First-principles data

## amorphous Ta71Ti29 oxide
r2SCAN+rVV10 results
remark: a learned potential made the glass
density: 6.706 g/cm³
Young's modulus: 94.6 GPa
mean coordination of the cations: 5.57
mean bond length: 1.952 Å
formation energy: -3.08 eV/atom

## Se0.48As0.39Ge0.13 glass
r2SCAN with HSE06's shift results
remark: a learned potential made the glass
refractive index at 1550 nm: 2.903

## Ta0.64Hf0.36O2.32 glass
r2SCAN meta-GGA results
remark: a learned potential made the glass
static dielectric constant: 16.3

## Si-C-B glass (17 at.% C and 13 at.% B, balance Si, 2.314 g/cm3)
r2SCAN with HSE06's shift results
remark: a learned potential made the glass; this method failed a lab check: refractive index
refractive index at 633 nm: 3.847

## In0.88Mg0.12Ox glass
r2SCAN meta-GGA results
remark: a learned potential made the glass
static dielectric constant: 15.7

## amorphous Sn58Zn35In7 oxide
r2SCAN meta-GGA results
remark: a learned potential made the glass
static dielectric constant: 14.8

## amorphous Sb19Ge14Te36S31
r2SCAN meta-GGA results
remark: a learned potential made the glass
static dielectric constant: 19.2

## Hf0.47Zr0.31Y0.22O1.89 glass
r2SCAN meta-GGA results
remark: a learned potential made the glass
static dielectric constant: 22.1

## amorphous Si72Ca28 oxynitride with 32% N
r2SCAN meta-GGA results
remark: a learned potential made the glass
static dielectric constant: 8.06

## Te0.44As0.21Ge0.2P0.15 glass
r2SCAN with HSE06's shift results
remark: a learned potential made the glass
refractive index at 1550 nm: 4.423

## Hf0.69Sc0.31O1.84 glass
r2SCAN meta-GGA results
remark: a learned potential made the glass
static dielectric constant: 20.6

## silicon barium aluminum boron oxynitride glass (Si0.84Ba0.06Al0.05B0.05O0.925N0.643)
r2SCAN meta-GGA results
remark: a learned potential made the glass
static dielectric constant: 6.92

## In0.47Zn0.27Zr0.16Ga0.1O1.45 glass
r2SCAN meta-GGA results
remark: a learned potential made the glass
static dielectric constant: 17.0

## Ga0.69Zr0.19In0.12O1.59 glass
r2SCAN meta-GGA results
remark: a learned potential made the glass
static dielectric constant: 14.7

## Hf0.63Zr0.25La0.12O1.94 glass
r2SCAN with HSE06's shift results
remark: a learned potential made the glass
calculated Tauc gap: 5.35 eV
refractive index at 633 nm: 2.090

## Hf0.41Al0.23Lu0.21La0.15O1.71 glass
r2SCAN meta-GGA results
remark: a learned potential made the glass
static dielectric constant: 17.5

## silicon oxynitride glass (SiO0.8N0.8)
r2SCAN+rVV10 results
remark: a learned potential made the glass
density: 2.691 g/cm³
Young's modulus: 160 GPa
mean coordination of the cations: 3.98
mean bond length: 1.690 Å
formation energy: -1.89 eV/atom

## Te0.56Se0.26As0.13Ge0.05 glass
r2SCAN+rVV10 results
remark: a learned potential made the glass
density: 5.191 g/cm³
Young's modulus: 17.0 GPa
mean coordination: 2.37
mean bond length: 2.649 Å
formation energy: 0.0496 eV/atom

## Si0.35Ta0.33Y0.32O2 glass
r2SCAN meta-GGA results
remark: a learned potential made the glass
formation energy: -3.199 eV/atom

## Al0.52Zr0.48O1.74 glass
r2SCAN with HSE06's shift results
remark: a learned potential made the glass
calculated Tauc gap: 5.28 eV
refractive index at 633 nm: 1.974

## amorphous Sb17Ga6Se64.7S12.3
a learned potential results
density: 4.548 g/cm³
number density: 34.28 atoms/nm³

## amorphous Si56B32Zn12 oxide
r2SCAN with HSE06's shift results
remark: a learned potential made the glass
calculated Tauc gap: 5.93 eV
refractive index at 633 nm: 1.505

## Se0.47Sb0.4Ge0.13 glass
r2SCAN+rVV10 results
remark: a learned potential made the glass
density: 5.238 g/cm³
Young's modulus: 21.5 GPa
mean coordination: 2.73
mean bond length: 2.636 Å
formation energy: -0.109 eV/atom

## amorphous Al51B25Si24 oxynitride with 19% N
r2SCAN+rVV10 results
remark: a learned potential made the glass
density: 2.642 g/cm³
Young's modulus: 114 GPa
mean coordination of the cations: 3.95
mean bond length: 1.701 Å
formation energy: -2.57 eV/atom